Computed values

formula  symmetry  case  theory  remark  result  measured
Au2Cu2SnSb  #107  +1% (001) biaxial strain  MACE-MPA-0 (machine-learned potential)  without LO-TO splitting  top zone-centre optical mode 154 1/cm  -
YCo2P2  #139  -  HSE06  without LO-TO splitting  top zone-centre optical mode 404 1/cm  -
ScZrIr2  #225  -  LDA  -  volume 16.5 Å^3/atom  -
In5GaSe3S3  P3m1  +2.25% biaxial strain in the (0001) plane  HSE06+D3(BJ)  -  volume 26.7 Å^3/atom  -
Ti4RhCu  #123  -  PET-OMat-S (machine-learned potential)  -  volume 15.5 Å^3/atom  -
Ba2Hg  #139  -  WC  -  electronic density of states near the Fermi level (within about 0.2 eV) 0.993 states/eV per atom; mean Fermi velocity ⟨v_F⟩ 4.258 10⁵ m/s  -
Sr2LaTaO6  #148  -  B3LYP  -  lowest zone-center optical phonon frequency (negative if imaginary) 69.99 1/cm  -
wurtzite BeO  P63mc  -1.5% biaxial strain in the (11-20) plane  PBE0  -  calculated E_g^dir 10.50 eV  unstrained BeO (P63mc): band gap 10.59 eV (ground-state structure, not zinc-blende)